Task: estimate the r2SCAN+rVV10 on r2SCAN geometries result for an interstitial Ni in 42% H a-SiC:H (EF = Eg/2 above the VBM) (remark: not checked against measurements; the glass is a bond-switching model).
Answer: most stable charge state 0.00 e

Q: What does HSE06 on r2SCAN geometries give for V dopant on the Si sublattice at the C core of the 90° Shockley partial on the basal plane in hexagonal carborundum (space group P6₃mc) (4H polytype, Burgers vector 1/3⟨1-100⟩, line along ⟨11-20⟩, glide plane (0001), core structure: glide set, with the single-period reconstruction, one defect per 12.3 Å of line) (remark: not checked against measurements)?
A: The most stable charge state (at the core, Fermi level at mid-gap) is 0.00 e, the most stable charge state (in the bulk, Fermi level at mid-gap) is 0.00 e, the transition level above the bulk valence band (+1/0, at the core) is 0.98 eV, the transition level above the bulk valence band (0/-1, at the core) is 2.13 eV, the transition level above the bulk valence band (+1/0, in the bulk) is 1.05 eV and the transition level above the bulk valence band (0/-1, in the bulk) is 1.96 eV.

Q: What does PBEsol on r2SCAN geometries give for an extra Ir atom in organosilicate glass (SiCOH) whose bridges are one-quarter CH₂ (EF = Eg/2 above the VBM) (remark: not checked against measurements; the glass is a bond-switching model)?
A: The most stable charge state is 0.00 e.

Task: estimate the DD-PBE0 on r2SCAN geometries result for a single Co impurity atom in H-free SiOC glass with 9% C (EF = Eg/2 above the VBM) (remark: not checked against measurements; the glass is a bond-switching model).
Answer: most stable charge state 1 e

Q: What does HSE06 on r2SCAN geometries give for Hf on Si's site at the 30° Shockley partial in Si (space group Fd-3m) (Burgers vector 1/6⟨112⟩, line along ⟨110⟩, glide plane (111), core structure: glide set, with its core atoms paired along the line, one defect per 15.4 Å of line) (remark: not checked against measurements)?
A: The most stable charge state (at the core, Fermi level at mid-gap) is 0.00 e and the most stable charge state (in the bulk, Fermi level at mid-gap) is 0.00 e.

Task: estimate the DFT (r2SCAN) result for an extra Ga atom in amorphous Zn2SiO4 (Fermi level at mid-gap) (remark: not checked against measurements; a learned potential made the glass).
Answer: most stable charge state 3 e

Q: What does DFT (r2SCAN) give for an added Ir atom in a-GeS₂ (EF = Eg/2 above the VBM) (remark: not checked against measurements; a learned potential made the glass; no lower charge was tried; the guest binds to a flaw of the glass in some cells)?
A: The most stable charge state is -1 e.

Q: What does HSE06 on r2SCAN geometries give for Si_P at the perfect screw dislocation in cubic indium(III) phosphide (space group F4̄3m) (Burgers vector 1/2⟨110⟩, line along ⟨110⟩, core structure: glide set, reconstructed with a double period, one defect per 16.7 Å of line) (remark: not checked against measurements)?
A: The most stable charge state (at the core, Fermi level at mid-gap) is 1 e, the most stable charge state (in the bulk, Fermi level at mid-gap) is -1 e, the transition level above the bulk valence band (+1/-1, at the core) is 0.85 eV and the transition level above the bulk valence band (0/-1, in the bulk) is 0.14 eV.

Task: estimate the HSE06 on r2SCAN geometries result for Au on Ge's site at the 90° Shockley partial in Ge (space group Fd-3m) (Burgers vector 1/6⟨112⟩, line along ⟨110⟩, glide plane (111), core structure: glide set, with the double-period reconstruction, one defect per 16.1 Å of line) (remark: not checked against measurements; an electronic state is unsure).
Answer: most stable charge state (at the core, Fermi level at mid-gap) -1 e, most stable charge state (in the bulk, Fermi level at mid-gap) -1 e, transition level above the bulk valence band (+1/0, in the bulk) 0.11 eV, transition level above the bulk valence band (0/-1, in the bulk) 0.22 eV, transition level above the bulk valence band (-1/-2, in the bulk) 0.61 eV and transition level above the bulk valence band (-2/-3, in the bulk) 0.77 eV

Q: What does DFT (r2SCAN) give for a-SiOₓ with x = 1.75 and one extra Ir atom (EF = Eg/2 above the VBM) (remark: not checked against measurements; the glass is a bond-switching model; no lower charge was tried)?
A: The most stable charge state is -1 e.

Task: estimate the DD-PBE0 on r2SCAN geometries result for an added Ca atom in a-HfO₂ (EF = Eg/2 above the VBM) (remark: not checked against measurements; a learned potential made the glass).
Answer: most stable charge state 2 e

Q: What does DFT (r2SCAN) give for an added Co atom in a-LaAlO₃ (EF = Eg/2 above the VBM) (remark: not checked against measurements; a learned potential made the glass)?
A: The most stable charge state is 2 e.

Q: What does PBEsol on r2SCAN geometries give for an added In atom in a-La₂O₃ (EF = Eg/2 above the VBM) (remark: not checked against measurements; a learned potential made the glass; this method may prefer other sites)?
A: The most stable charge state is 1 e.

Task: estimate the HSE06 on r2SCAN geometries result for Cu_Zn at the perfect screw dislocation in cubic zinc(II) selenide (space group F4̄3m) (b = 1/2⟨110⟩, ξ ∥ ⟨110⟩, lowest-energy core among those found, 16.0 Å of line per defect) (remark: not checked against measurements).
Answer: most stable charge state (at the core, Fermi level at mid-gap) -1 e, most stable charge state (in the bulk, Fermi level at mid-gap) -1 e, transition level above the bulk valence band (+2/0, at the core) 0.36 eV, transition level above the bulk valence band (0/-1, at the core) 0.83 eV and transition level above the bulk valence band (0/-1, in the bulk) 0.64 eV

Q: What does r2SCAN+rVV10 on r2SCAN geometries give for an added Rh atom in a-MgAl₂O₄ (EF = Eg/2 above the VBM) (remark: not checked against measurements; a learned potential made the glass)?
A: The most stable charge state is 1 e.

Task: estimate the DFT (r2SCAN) result for an extra Ni atom in amorphous HfAl2O5 (Fermi level at mid-gap) (remark: not checked against measurements; a learned potential made the glass).
Answer: most stable charge state 2 e

Task: estimate the DD-PBE0 on r2SCAN geometries result for an extra Mn atom in amorphous HfO2 (Fermi level at mid-gap) (remark: not checked against measurements; a learned potential made the glass).
Answer: most stable charge state 2 e

Task: estimate the HSE06 on r2SCAN geometries result for Si on B's site at the perfect screw dislocation in BN (space group F-43m) (Burgers vector 1/2⟨110⟩, line along ⟨110⟩, lowest core structure found, one defect per 10.2 Å of line) (remark: not checked against measurements).
Answer: most stable charge state (at the core, Fermi level at mid-gap) 1 e, most stable charge state (in the bulk, Fermi level at mid-gap) 1 e and transition level above the bulk valence band (+1/-1, at the core) 3.60 eV

Task: estimate the DD-PBE0 on r2SCAN geometries result for an extra La atom in hydrogenated amorphous silicon carbonitride (SiCN:H) with 21% H (Fermi level at mid-gap) (remark: not checked against measurements; the glass is a bond-switching model; the guest binds to a flaw of the glass in some cells).
Answer: most stable charge state 1 e

Task: estimate the DFT (r2SCAN) result for an added Mo atom in a-ZrSiO₄ (EF = Eg/2 above the VBM) (remark: not checked against measurements; a learned potential made the glass; a higher charge may be more stable).
Answer: most stable charge state 2 e

Task: estimate the DFT (r2SCAN) result for an extra Ni atom in amorphous SiOCN with 11% H (Fermi level at mid-gap) (remark: not checked against measurements; the glass is a bond-switching model).
Answer: most stable charge state 0.00 e

Task: estimate the r2SCAN+rVV10 on r2SCAN geometries result for an interstitial Sn in 42% H a-SiC:H (EF = Eg/2 above the VBM) (remark: not checked against measurements; the glass is a bond-switching model; no lower charge was tried).
Answer: most stable charge state 0.00 e

Q: What does HSE06 on r2SCAN geometries give for an added Ni atom in a-HfSiO₄ (EF = Eg/2 above the VBM) (remark: not checked against measurements; a learned potential made the glass)?
A: The most stable charge state is 2 e.

Task: estimate the PBEsol on r2SCAN geometries result for an added Al atom in a-GeSe₂ (EF = Eg/2 above the VBM) (remark: not checked against measurements; a learned potential made the glass; the cell was lower at charge 0, which isn't counted; the guest binds to a flaw of the glass in some cells).
Answer: most stable charge state 1 e

Q: What does HSE06 on r2SCAN geometries give for copper replacing gallium at the phosphorus core of the Lomer edge dislocation in cubic gallium(III) phosphide (space group F4̄3m) (Burgers vector 1/2⟨110⟩, line along ⟨110⟩, glide plane (001), core structure: 5/7 ring, one defect per 15.4 Å of line) (remark: not checked against measurements; the crystal between the cell's cores is strongly sheared)?
A: The most stable charge state (at the core, Fermi level at mid-gap) is -2 e, the most stable charge state (in the bulk, Fermi level at mid-gap) is -2 e, the transition level above the bulk valence band (0/-1, in the bulk) is 0.22 eV and the transition level above the bulk valence band (-1/-2, in the bulk) is 0.80 eV.

Task: estimate the HSE06 on r2SCAN geometries result for Zn on Al's site at the As core of the 30° Shockley partial in AlAs (space group F-43m) (Burgers vector 1/6⟨112⟩, line along ⟨110⟩, glide plane (111), core structure: glide set, with its core atoms paired along the line, one defect per 16.1 Å of line) (remark: not checked against measurements).
Answer: most stable charge state (at the core, Fermi level at mid-gap) -1 e, most stable charge state (in the bulk, Fermi level at mid-gap) -1 e and transition level above the bulk valence band (0/-1, in the bulk) 0.12 eV

Task: estimate the DFT (r2SCAN) result for an extra Ca atom in amorphous La2O3 (Fermi level at mid-gap) (remark: not checked against measurements; a learned potential made the glass).
Answer: most stable charge state 2 e

Task: estimate the DD-PBE0 on r2SCAN geometries result for an extra Rh atom in amorphous TeO2 (Fermi level at mid-gap) (remark: not checked against measurements; a learned potential made the glass; no lower charge was tried).
Answer: most stable charge state 1 e

Task: estimate the HSE06 on r2SCAN geometries result for an extra Cd atom in amorphous Si3N4 (Fermi level at mid-gap) (remark: not checked against measurements; a learned potential made the glass; no lower charge was tried; the guest binds to a flaw of the glass in some cells).
Answer: most stable charge state 0.00 e

Task: estimate the DD-PBE0 on r2SCAN geometries result for an added Y atom in a-HfO₂ (EF = Eg/2 above the VBM) (remark: not checked against measurements; a learned potential made the glass).
Answer: most stable charge state 3 e

Q: What does HSE06 on r2SCAN geometries give for B_Ga at the Ga core of the Lomer edge dislocation in cubic gallium(III) arsenide (space group F4̄3m) (Burgers vector 1/2⟨110⟩, line along ⟨110⟩, glide plane (001), core structure: 5/7 ring, one defect per 16.0 Å of line) (remark: not checked against measurements; the crystal between the cell's cores is strongly sheared)?
A: The most stable charge state (at the core, Fermi level 47% of the way up the gap) is 0.00 e and the most stable charge state (in the bulk, Fermi level 47% of the way up the gap) is 0.00 e.

Task: estimate the DD-PBE0 on r2SCAN geometries result for an extra Co atom in amorphous Al3O3N (Fermi level at mid-gap) (remark: not checked against measurements; a learned potential made the glass).
Answer: most stable charge state 1 e